Computed values

Calculations on a neutral W-site vacancy (V_W) in a sheet of WMoS2Te2 (36-atom cell) with HSE12s (remark: doubtful) yield an electron affinity of 4.29 eV.

Calculations on the Fr2NaAsBr6(110) surface [Fm-3m] (11.7 Å film) with GAM yield an electron affinity of 3.56 eV.

With LDA, we obtain for the Ga2AlP3(010) surface [Cc] (17.3 Å film) an electron affinity of 4.47 eV.

Calculations on the (11-20) surface of RbLiSnF6 [P312] (8.1 Å film) with HSE12 yield an electron affinity of 3.56 eV.

Calculations on the barium sulphate(001) surface [Pnma] (10.7 Å film) with r²SCAN+D3(BJ)-ATM yield an electron affinity of 0.79 eV.

Calculations on the ordered Mg0.5Cd0.5S(010) surface [Pna21] (4.1 Å film) with PBEsol yield an electron affinity of 3.55 eV.

Calculations on the (010) surface of BaAgBiTe3 [P21/m] (6.8 Å film) with HLE16 yield an electron affinity of 4.35 eV.

Calculations on the (101) surface of Cu2CoBr4 [I-42m] (9.9 Å film) with PBEsol yield an electron affinity of 4.92 eV.

Calculations on the (11-20) surface of Mg2CdHgTe4 [P3m1] (11.4 Å film) with r2SCAN yield an electron affinity of 3.81 eV.

With HSE06, we obtain for the (100) surface of La2STe2 [Cmc21] (9.0 Å film) an electron affinity of 3.00 eV.

Calculations on the NaBeSb(11-20) surface [P63/mmc] (6.2 Å film) with r2SCAN yield an electron affinity of 3.45 eV.

With AM05, we obtain for the Na3NbSe4(001) surface [I-43m] (14.7 Å film) an electron affinity of 4.23 eV.

Calculations on the ZnRhF6(10-10) surface [R-3] (7.2 Å film) with HSE06 (remark: doubtful: this k-mesh is coarse for a metal) yield an electron affinity of 7.90 eV.

Calculations on the BaPtTe(11-20) surface [P63/mmc] (6.9 Å film) with MGGAC yield an electron affinity of 2.78 eV.

Calculations on the Pb6Se5(010) surface [C2/m] (12.6 Å film) with r2SCAN yield an electron affinity of 4.02 eV.

Calculations on the chromous bromide(001) surface [P42/mnm] (3.7 Å film) with HSE06 yield an electron affinity of 4.17 eV.

Calculations on a nanosheet of ordered MoS0.6Se1.4 [Cm] (1 layer) with rVV10 (remark: doubtful) yield an electron affinity of 4.21 eV.

Calculations on the K2Li2SnTe4(110) surface [Fmm2] (17.3 Å film) with vdW-DF-cx yield an electron affinity of 4.30 eV.

With PBEsol, we obtain for the PbCdOCl2(010) surface [P21/c] (12.0 Å film) an electron affinity of 3.60 eV.

Calculations on the RaPbTeO6(11-20) surface [P312] (11.0 Å film) with r²SCAN+rVV10 yield an electron affinity of 5.20 eV.

Calculations on the Ba2CaAg2S4(010) surface [C2/m] (8.1 Å film) with HSE06 yield an electron affinity of 2.52 eV.

With vdW-DF3-opt1, we obtain for the hexagonal YH3O3(0001) surface (7.0 Å film) an electron affinity of 1.83 eV.

With HISS, we obtain for the Ag2HgGeS3Te(010) surface [Cm] (4.0 Å film) an electron affinity of 3.66 eV.

Calculations on Br substituting for I in a sheet of ThNI (25% Br) with HSE06 yield an electron affinity of 2.69 eV.

Calculations on the YHOS(010) surface [P21/m] (7.7 Å film) with LDA yield an electron affinity of 2.47 eV.

Calculations on the BaVRuO6(11-20) surface [P312] (7.7 Å film) with HSE12 (remark: not the ground state) yield an electron affinity of 4.09 eV.

Calculations on the Pb2SnS2Se(10-10) surface [P-3m1] (10.9 Å film) with LDA yield an electron affinity of 4.35 eV.

With PBEsol, we obtain for Se at the S position (Se_S) in a sheet of zirconium disulphide (3.12% Se) an electron affinity of 5.35 eV.

Calculations on the Al3AsSb2(10-10) surface [P63mc] (11.0 Å film) with HSE06 yield an electron affinity of 3.86 eV.

Calculations on a nanosheet of ordered Zr0.75Ti0.25Se2 [R-3m] (1 layer) with r²SCAN+D3(BJ) yield an electron affinity of 5.38 eV.

With PBEsol, we obtain for the Zn2GaPN4(100) surface [I-4] (8.9 Å film) an electron affinity of 5.49 eV.

Calculations on the MgHg2ZnTe4(11-20) surface [R3m] (9.0 Å film) with PBEsol yield an electron affinity of 4.01 eV.